Relaxed structures from a DFT study of the reaction AlMe2(OiPr) → AlMe(OiPr)* + Me* (dissociative adsorption) on bare Al(111)

They can include metastable forms and reference structures, such as a clean host or a free molecule. Learned potentials proposed many of the starting structures, and made any amorphous part.

A slab (Al65C5H13O), relaxed in r2SCAN+rVV10 with the first 32 atoms held:
84
Lattice="11.281 0 0 -5.6405 9.7696 0 0 0 25" pbc="T T F"
Al 0 1.628 6
Al 2.82 1.628 6
Al 5.641 1.628 6
Al 8.461 1.628 6
Al -1.41 4.071 6
Al 1.41 4.071 6
Al 4.23 4.071 6
Al 7.051 4.071 6
Al -2.82 6.513 6
Al 0 6.513 6
Al 2.82 6.513 6
Al 5.641 6.513 6
Al -4.23 8.956 6
Al -1.41 8.956 6
Al 1.41 8.956 6
Al 4.23 8.956 6
Al 1.41 0.814 8.303
Al 4.23 0.814 8.303
Al 7.051 0.814 8.303
Al 9.871 0.814 8.303
Al 0 3.257 8.303
Al 2.82 3.257 8.303
Al 5.64 3.257 8.303
Al 8.461 3.257 8.303
Al -1.41 5.699 8.303
Al 1.41 5.699 8.303
Al 4.23 5.699 8.303
Al 7.051 5.699 8.303
Al -2.82 8.141 8.303
Al 0 8.141 8.303
Al 2.82 8.141 8.303
Al 5.641 8.141 8.303
Al 8.457 -0.001 10.582
Al 11.278 -0.001 10.579
Al 1.406 2.441 10.601
Al 7.055 2.438 10.576
Al 9.869 2.439 10.581
Al 4.225 2.47 10.618
Al -2.82 4.886 10.58
Al 0.002 4.886 10.574
Al 2.84 4.865 10.618
Al 5.62 4.873 10.59
Al -4.229 7.325 10.58
Al -1.414 7.324 10.584
Al 1.401 7.324 10.58
Al 4.227 7.333 10.573
Al -2.819 9.768 10.573
Al -0.008 9.767 10.579
Al -0.023 1.612 12.897
Al 2.795 1.62 12.89
Al 5.642 1.618 12.864
Al 8.458 1.621 12.903
Al -1.411 4.063 12.891
Al 1.393 4.053 12.893
Al 7.073 4.06 12.859
Al -2.818 6.513 12.9
Al -0.01 6.515 12.89
Al 2.813 6.526 12.86
Al 5.643 6.536 12.854
Al -1.418 8.947 12.887
Al -4.24 8.953 12.891
Al 1.4 8.954 12.896
Al 4.22 8.957 12.898
Al 4.272 4.098 13.219
O 4.099 4.001 15.079
Al 2.561 3.043 15.418
H 5.817 5.053 15.435
H 3.842 0.824 15.952
C 5.025 4.592 16.039
H 1.141 5.184 15.959
H 2.101 0.596 16.111
H 0.162 3.724 16.086
H 3.87 6.408 16.164
C 2.917 1.305 16.279
H 6.103 2.739 16.274
C 1.158 4.137 16.269
C 4.317 5.669 16.832
C 5.63 3.501 16.897
H 2.986 1.457 17.365
H 1.316 4.113 17.356
H 4.869 3.021 17.515
H 3.529 5.244 17.456
H 5.031 6.179 17.481
H 6.386 3.928 17.557

A slab (Al65C5H13O), relaxed in r2SCAN+rVV10 with the first 32 atoms held:
84
Lattice="11.281 0 0 -5.6405 9.7696 0 0 0 25" pbc="T T F"
Al 0 1.628 6
Al 2.82 1.628 6
Al 5.641 1.628 6
Al 8.461 1.628 6
Al -1.41 4.071 6
Al 1.41 4.071 6
Al 4.23 4.071 6
Al 7.051 4.071 6
Al -2.82 6.513 6
Al 0 6.513 6
Al 2.82 6.513 6
Al 5.641 6.513 6
Al -4.23 8.956 6
Al -1.41 8.956 6
Al 1.41 8.956 6
Al 4.23 8.956 6
Al 1.41 0.814 8.303
Al 4.23 0.814 8.303
Al 7.051 0.814 8.303
Al 9.871 0.814 8.303
Al 0 3.257 8.303
Al 2.82 3.257 8.303
Al 5.64 3.257 8.303
Al 8.461 3.257 8.303
Al -1.41 5.699 8.303
Al 1.41 5.699 8.303
Al 4.23 5.699 8.303
Al 7.051 5.699 8.303
Al -2.82 8.141 8.303
Al 0 8.141 8.303
Al 2.82 8.141 8.303
Al 5.641 8.141 8.303
Al 0 0 10.58
Al 5.63 0 10.579
Al 8.456 -0.001 10.581
Al 1.408 2.439 10.603
Al 7.055 2.437 10.574
Al 9.87 2.439 10.581
Al 4.224 2.474 10.622
Al -2.818 4.886 10.574
Al 0.003 4.886 10.571
Al 2.843 4.864 10.609
Al 5.617 4.872 10.585
Al -4.227 7.326 10.579
Al -1.413 7.324 10.583
Al 1.401 7.327 10.58
Al 4.228 7.333 10.573
Al -2.82 9.767 10.578
Al 7.068 4.062 12.847
Al 5.65 6.527 12.85
Al -0.02 1.61 12.9
Al 2.803 1.623 12.898
Al 5.64 1.631 12.868
Al 8.456 1.618 12.903
Al -1.409 4.059 12.889
Al 1.4 4.057 12.878
Al -2.812 6.51 12.893
Al -0.008 6.513 12.887
Al 2.815 6.517 12.857
Al -4.238 8.95 12.894
Al -1.415 8.948 12.886
Al 1.397 8.953 12.895
Al 4.221 8.954 12.893
Al 4.289 4.125 13.335
O 4.022 3.964 15.172
Al 2.576 2.838 15.421
H 6.601 4.876 15.67
H 4.696 6.583 15.731
H 0.858 4.804 15.822
H 4.163 0.875 16.042
H 0.166 3.239 16.237
H 2.486 0.386 16.261
H 6.319 3.232 16.282
C 1.088 3.828 16.257
C 3.181 1.222 16.377
C 6.088 4.288 16.436
C 4.596 4.529 16.391
H 3.138 6.122 16.443
C 4.219 5.99 16.516
H 4.127 3.97 17.212
H 1.339 3.991 17.314
H 6.478 4.592 17.409
H 3.25 1.433 17.452
H 4.551 6.376 17.482

A slab (Al65C5H13O), relaxed in r2SCAN+rVV10 with the first 32 atoms held:
84
Lattice="11.281 0 0 -5.6405 9.7696 0 0 0 25" pbc="T T F"
Al 0 1.628 6
Al 2.82 1.628 6
Al 5.641 1.628 6
Al 8.461 1.628 6
Al -1.41 4.071 6
Al 1.41 4.071 6
Al 4.23 4.071 6
Al 7.051 4.071 6
Al -2.82 6.513 6
Al 0 6.513 6
Al 2.82 6.513 6
Al 5.641 6.513 6
Al -4.23 8.956 6
Al -1.41 8.956 6
Al 1.41 8.956 6
Al 4.23 8.956 6
Al 1.41 0.814 8.303
Al 4.23 0.814 8.303
Al 7.051 0.814 8.303
Al 9.871 0.814 8.303
Al 0 3.257 8.303
Al 2.82 3.257 8.303
Al 5.64 3.257 8.303
Al 8.461 3.257 8.303
Al -1.41 5.699 8.303
Al 1.41 5.699 8.303
Al 4.23 5.699 8.303
Al 7.051 5.699 8.303
Al -2.82 8.141 8.303
Al 0 8.141 8.303
Al 2.82 8.141 8.303
Al 5.641 8.141 8.303
Al -0.001 0.027 10.585
Al 2.827 0 10.574
Al 5.639 0.005 10.582
Al 8.455 0 10.572
Al -1.38 2.435 10.609
Al 1.38 2.432 10.623
Al 4.226 2.451 10.579
Al 7.047 2.451 10.58
Al -2.82 4.883 10.57
Al 0.002 4.891 10.602
Al 2.824 4.887 10.577
Al 5.644 4.888 10.583
Al -1.407 7.331 10.581
Al 1.411 7.327 10.581
Al 4.234 7.324 10.58
Al 7.051 7.324 10.575
Al -4.218 8.947 12.849
Al 2.817 1.626 12.871
Al 5.635 1.637 12.895
Al 8.453 1.633 12.855
Al -1.404 4.087 12.877
Al 1.408 4.09 12.893
Al 4.234 4.078 12.889
Al 7.045 4.077 12.886
Al -2.815 6.519 12.887
Al 0.003 6.537 12.899
Al 2.823 6.522 12.896
Al 5.645 6.51 12.895
Al 4.221 8.946 12.851
Al -1.407 8.959 12.9
Al 1.405 8.962 12.894
Al -0.02 1.554 13.336
O -0.016 1.873 15.172
Al 0.231 3.69 15.416
H -5.16 8.954 15.682
H 3.69 9.75 15.733
H -2.332 4.207 15.809
H 2.733 3.327 16.024
C -1.371 4.483 16.25
H 2.291 5.016 16.248
H -1.313 5.575 16.242
H 1.76 0.254 16.294
C -0.225 1.098 16.393
H 8.95 1.566 16.431
C 1.933 3.989 16.365
C -4.91 9.696 16.446
C 9.602 0.696 16.514
H 0.023 1.785 17.212
H -1.394 4.174 17.304
H 1.794 3.82 17.44
H -4.981 9.21 17.421
H 9.428 0.222 17.482

A slab (Al65C5H13O), relaxed in r2SCAN+rVV10 with the first 32 atoms held:
84
Lattice="11.281 0 0 -5.6405 9.7696 0 0 0 25" pbc="T T F"
Al 0 1.628 6
Al 2.82 1.628 6
Al 5.64 1.628 6
Al 8.461 1.628 6
Al -1.41 4.071 6
Al 1.41 4.071 6
Al 4.23 4.071 6
Al 7.051 4.071 6
Al -2.82 6.513 6
Al 0 6.513 6
Al 2.82 6.513 6
Al 5.64 6.513 6
Al -4.23 8.956 6
Al -1.41 8.956 6
Al 1.41 8.956 6
Al 4.23 8.956 6
Al 1.41 0.814 8.303
Al 4.23 0.814 8.303
Al 7.051 0.814 8.303
Al 9.871 0.814 8.303
Al 0 3.257 8.303
Al 2.82 3.257 8.303
Al 5.64 3.257 8.303
Al 8.461 3.257 8.303
Al -1.41 5.699 8.303
Al 1.41 5.699 8.303
Al 4.23 5.699 8.303
Al 7.051 5.699 8.303
Al -2.82 8.141 8.303
Al 0 8.141 8.303
Al 2.82 8.141 8.303
Al 5.64 8.141 8.303
Al 8.464 0 10.58
Al -1.408 2.44 10.58
Al 1.407 2.437 10.571
Al 7.055 2.44 10.602
Al 4.239 2.471 10.618
Al -2.82 4.887 10.573
Al 0.001 4.888 10.578
Al 2.843 4.873 10.59
Al 5.621 4.867 10.618
Al -4.223 7.323 10.58
Al -1.405 7.325 10.584
Al 1.409 7.326 10.581
Al 4.232 7.333 10.577
Al -5.637 9.767 10.581
Al -2.811 9.765 10.578
Al 0 9.768 10.576
Al 0.002 1.616 12.898
Al 2.816 1.613 12.855
Al 5.662 1.622 12.896
Al 8.481 1.616 12.896
Al -1.404 4.06 12.888
Al 1.389 4.06 12.851
Al 7.065 4.055 12.89
Al -2.808 6.51 12.886
Al 0 6.512 12.899
Al 2.818 6.538 12.86
Al 5.644 6.522 12.867
Al -4.225 8.946 12.895
Al -1.407 8.945 12.892
Al 1.412 8.956 12.894
Al 4.233 8.958 12.899
Al 4.181 4.095 13.227
O 4.355 3.992 15.087
Al 5.939 3.11 15.425
H 2.684 5.108 15.47
H 2.171 2.725 15.931
H 4.777 0.824 15.978
H 8.323 3.926 16.025
H 7.247 5.32 15.957
C 3.389 4.503 16.053
H 6.523 0.722 16.197
C 7.309 4.269 16.249
C 5.656 1.377 16.318
H 4.648 6.184 16.546
C 2.647 3.348 16.692
C 4.095 5.392 17.053
H 3.325 2.724 17.276
H 7.191 4.217 17.34
H 5.542 1.556 17.396
H 1.87 3.73 17.357
H 4.794 4.817 17.666
H 3.362 5.851 17.719

A slab (Al65C5H13O), relaxed in r2SCAN+rVV10 with the first 32 atoms held:
84
Lattice="11.281 0 0 -5.6405 9.7696 0 0 0 25" pbc="T T F"
Al 0 1.628 6
Al 2.82 1.628 6
Al 5.641 1.628 6
Al 8.461 1.628 6
Al -1.41 4.071 6
Al 1.41 4.071 6
Al 4.23 4.071 6
Al 7.051 4.071 6
Al -2.82 6.513 6
Al 0 6.513 6
Al 2.82 6.513 6
Al 5.641 6.513 6
Al -4.23 8.956 6
Al -1.41 8.956 6
Al 1.41 8.956 6
Al 4.23 8.956 6
Al 1.41 0.814 8.303
Al 4.23 0.814 8.303
Al 7.051 0.814 8.303
Al 9.871 0.814 8.303
Al 0 3.257 8.303
Al 2.82 3.257 8.303
Al 5.64 3.257 8.303
Al 8.461 3.257 8.303
Al -1.41 5.699 8.303
Al 1.41 5.699 8.303
Al 4.23 5.699 8.303
Al 7.051 5.699 8.303
Al -2.82 8.141 8.303
Al 0 8.141 8.303
Al 2.82 8.141 8.303
Al 5.641 8.141 8.303
Al 0.007 -0.001 10.577
Al 5.627 0.023 10.627
Al 4.251 2.421 10.609
Al 7.032 2.431 10.581
Al 9.865 2.445 10.569
Al 1.399 2.486 10.598
Al -2.817 4.886 10.575
Al 0.025 4.867 10.596
Al 2.783 4.866 10.586
Al 5.642 4.898 10.564
Al -4.225 7.331 10.581
Al -1.412 7.317 10.584
Al 1.402 7.331 10.564
Al 4.238 7.33 10.572
Al -2.823 9.761 10.628
Al 2.825 9.768 10.571
Al 2.752 1.676 12.846
Al 4.226 4.097 12.817
Al 7.049 4.084 12.848
Al 2.816 6.516 12.847
Al -0.035 1.627 12.866
Al 8.463 1.611 12.861
Al -1.415 4.057 12.862
Al -2.836 6.487 12.896
Al 0.016 6.483 12.854
Al 5.647 6.523 12.883
Al -4.241 8.945 12.913
Al -1.406 8.864 12.917
Al 1.426 8.946 12.863
Al 4.237 8.948 12.882
Al 5.698 1.665 13.149
Al 1.391 4.091 13.454
Al 3.814 0.614 15.027
O 5.389 1.538 15.015
C 1.43 4.07 15.461
H 7.09 2.532 15.555
H 1.333 3.049 15.843
H 2.372 4.485 15.833
H 0.613 4.667 15.876
H 5.157 4.014 15.964
C 6.205 2.133 16.066
H 7.141 0.244 16.507
H -3.626 9.61 16.64
C 5.443 3.27 16.711
C 3.024 0.238 16.775
C 6.632 1.052 17.035
H 4.539 2.904 17.202
H -2.039 9.256 17.321
H 2.948 1.128 17.404
H 6.066 3.761 17.462
H 5.769 0.643 17.564
H 7.319 1.466 17.776

A slab (Al65C5H13O), relaxed in r2SCAN+rVV10 with the first 32 atoms held:
84
Lattice="11.281 0 0 -5.6405 9.7696 0 0 0 25" pbc="T T F"
Al 0 1.628 6
Al 2.82 1.628 6
Al 5.641 1.628 6
Al 8.461 1.628 6
Al -1.41 4.071 6
Al 1.41 4.071 6
Al 4.23 4.071 6
Al 7.051 4.071 6
Al -2.82 6.513 6
Al 0 6.513 6
Al 2.82 6.513 6
Al 5.641 6.513 6
Al -4.23 8.956 6
Al -1.41 8.956 6
Al 1.41 8.956 6
Al 4.23 8.956 6
Al 1.41 0.814 8.303
Al 4.23 0.814 8.303
Al 7.051 0.814 8.303
Al 9.871 0.814 8.303
Al 0 3.257 8.303
Al 2.82 3.257 8.303
Al 5.64 3.257 8.303
Al 8.461 3.257 8.303
Al -1.41 5.699 8.303
Al 1.41 5.699 8.303
Al 4.23 5.699 8.303
Al 7.051 5.699 8.303
Al -2.82 8.141 8.303
Al 0 8.141 8.303
Al 2.82 8.141 8.303
Al 5.641 8.141 8.303
Al 0.007 0.006 10.571
Al 8.46 0.009 10.567
Al 4.233 2.44 10.623
Al 7.06 2.445 10.578
Al 9.867 2.444 10.569
Al 1.399 2.474 10.6
Al -2.816 4.888 10.567
Al 0.027 4.865 10.593
Al 2.792 4.858 10.602
Al 5.641 4.881 10.578
Al 1.415 7.326 10.555
Al 4.234 7.321 10.57
Al 7.044 7.325 10.566
Al -1.414 7.351 10.577
Al -2.794 9.757 10.629
Al -0.032 9.766 10.622
Al -1.411 4.078 12.847
Al -2.84 6.516 12.837
Al 0.019 6.517 12.818
Al 2.825 6.509 12.847
Al 1.434 8.958 12.842
Al -0.025 1.638 12.859
Al 8.488 1.633 12.885
Al 2.749 1.656 12.873
Al 5.728 1.66 12.893
Al 4.233 4.073 12.891
Al 7.074 4.094 12.886
Al 5.639 6.508 12.878
Al -4.247 8.942 12.864
Al 4.233 8.956 12.869
Al -1.401 8.864 13.254
Al 1.39 4.103 13.458
Al 4.226 1.325 15.027
O -1.412 9.261 15.115
C 1.324 4.153 15.465
H -1.682 6.545 15.613
H 0.656 7.554 15.744
H 0.432 4.684 15.812
H 1.294 3.141 15.879
H 2.202 4.661 15.875
H -3.076 7.484 16.185
C -1.182 8.513 16.349
C -2.024 7.257 16.37
C 0.298 8.236 16.518
H 0.88 9.158 16.459
H 4.341 3.213 16.74
C 4.256 2.127 16.81
H -1.518 9.18 17.15
H -1.937 6.775 17.346
H 5.107 1.764 17.395
H 3.343 1.906 17.371
H 0.483 7.773 17.489

A slab (Al65C5H13O), relaxed in r2SCAN+rVV10 with the first 32 atoms held:
84
Lattice="11.281 0 0 -5.6405 9.7696 0 0 0 25" pbc="T T F"
Al 0 1.628 6
Al 2.82 1.628 6
Al 5.641 1.628 6
Al 8.461 1.628 6
Al -1.41 4.071 6
Al 1.41 4.071 6
Al 4.23 4.071 6
Al 7.051 4.071 6
Al -2.82 6.513 6
Al 0 6.513 6
Al 2.82 6.513 6
Al 5.641 6.513 6
Al -4.23 8.956 6
Al -1.41 8.956 6
Al 1.41 8.956 6
Al 4.23 8.956 6
Al 1.41 0.814 8.303
Al 4.23 0.814 8.303
Al 7.051 0.814 8.303
Al 9.871 0.814 8.303
Al 0 3.257 8.303
Al 2.82 3.257 8.303
Al 5.64 3.257 8.303
Al 8.461 3.257 8.303
Al -1.41 5.699 8.303
Al 1.41 5.699 8.303
Al 4.23 5.699 8.303
Al 7.051 5.699 8.303
Al -2.82 8.141 8.303
Al 0 8.141 8.303
Al 2.82 8.141 8.303
Al 5.641 8.141 8.303
Al 0.007 0.006 10.572
Al 8.461 0.009 10.57
Al 4.234 2.439 10.621
Al 7.058 2.443 10.581
Al 9.867 2.445 10.569
Al 1.4 2.474 10.602
Al -2.815 4.889 10.571
Al 0.027 4.865 10.594
Al 2.793 4.861 10.598
Al 5.642 4.882 10.577
Al -1.415 7.348 10.579
Al 1.416 7.327 10.556
Al 4.236 7.322 10.57
Al 7.045 7.325 10.569
Al -2.797 9.761 10.629
Al -0.028 9.768 10.623
Al 0.025 6.513 12.821
Al 1.438 8.955 12.849
Al -0.026 1.639 12.86
Al 8.487 1.634 12.888
Al 2.756 1.671 12.882
Al 5.724 1.663 12.905
Al -1.413 4.079 12.853
Al 4.232 4.079 12.884
Al 7.071 4.094 12.887
Al -2.843 6.513 12.851
Al 2.825 6.51 12.85
Al 5.638 6.509 12.88
Al -4.256 8.945 12.863
Al 4.231 8.954 12.872
Al -1.407 8.879 13.136
Al 1.393 4.104 13.454
Al 4.24 1.237 15.041
O -1.411 9.181 15.007
C 1.319 4.129 15.46
H -1.563 7.206 15.507
H 0.455 4.703 15.808
H 1.23 3.113 15.855
H 2.22 4.58 15.884
H 0.718 7.976 16.048
C -1.43 8.155 16.042
H -3.543 8.406 16.373
H 4.507 3.134 16.709
C 4.23 2.082 16.803
C -0.096 8.14 16.757
C -2.617 8.386 16.951
H 3.24 2.047 17.264
H 0.077 9.086 17.276
H 4.939 1.612 17.49
H -0.075 7.335 17.494
H -2.517 9.33 17.49
H -2.687 7.581 17.685

A slab (Al65C5H13O), relaxed in r2SCAN+rVV10 with the first 32 atoms held:
84
Lattice="11.281 0 0 -5.6405 9.7696 0 0 0 25" pbc="T T F"
Al 0 1.628 6
Al 2.82 1.628 6
Al 5.64 1.628 6
Al 8.461 1.628 6
Al -1.41 4.071 6
Al 1.41 4.071 6
Al 4.23 4.071 6
Al 7.051 4.071 6
Al -2.82 6.513 6
Al 0 6.513 6
Al 2.82 6.513 6
Al 5.64 6.513 6
Al -4.23 8.956 6
Al -1.41 8.956 6
Al 1.41 8.956 6
Al 4.23 8.956 6
Al 1.41 0.814 8.303
Al 4.23 0.814 8.303
Al 7.051 0.814 8.303
Al 9.871 0.814 8.303
Al 0 3.257 8.303
Al 2.82 3.257 8.303
Al 5.64 3.257 8.303
Al 8.461 3.257 8.303
Al -1.41 5.699 8.303
Al 1.41 5.699 8.303
Al 4.23 5.699 8.303
Al 7.051 5.699 8.303
Al -2.82 8.141 8.303
Al 0 8.141 8.303
Al 2.82 8.141 8.303
Al 5.64 8.141 8.303
Al 2.827 0.036 10.598
Al 8.448 0.025 10.628
Al 1.441 2.43 10.595
Al 4.2 2.435 10.602
Al 7.07 2.426 10.63
Al 9.851 2.436 10.579
Al -2.819 4.892 10.566
Al -0.001 4.879 10.572
Al 2.817 4.885 10.572
Al 5.638 4.876 10.571
Al -4.223 7.326 10.569
Al -1.407 7.328 10.578
Al 1.413 7.32 10.584
Al 4.221 7.322 10.569
Al -5.638 9.765 10.556
Al 0.007 9.769 10.627
Al 0.015 1.608 12.821
Al -1.42 4.093 12.849
Al -4.231 8.951 12.846
Al 5.573 1.667 12.889
Al 1.399 4.07 12.855
Al 4.203 4.082 12.867
Al 7.052 4.1 12.855
Al -2.821 6.519 12.88
Al -0.012 6.487 12.89
Al 2.827 6.489 12.887
Al 5.638 6.508 12.867
Al 1.417 8.868 12.919
Al 4.242 8.931 12.851
Al -1.424 8.953 12.884
Al 8.533 1.667 13.139
Al 2.783 1.627 13.469
O 8.278 1.523 15.012
Al 6.697 0.61 15.05
C 2.681 1.628 15.473
H -1.348 2.614 15.502
H 1.773 2.137 15.812
H 2.663 0.606 15.864
H 3.54 2.142 15.913
H 10.382 0.24 16.014
C 9.177 2.028 16.041
H 7.916 3.733 16.411
C 9.851 0.864 16.736
H -0.532 9.314 16.723
C 5.96 0.222 16.817
C 8.414 2.941 16.974
H 9.116 0.248 17.259
H 5.602 1.128 17.313
H -0.707 1.232 17.466
H 7.664 2.383 17.539
H 1.055 9.517 17.473
H 9.1 3.404 17.685
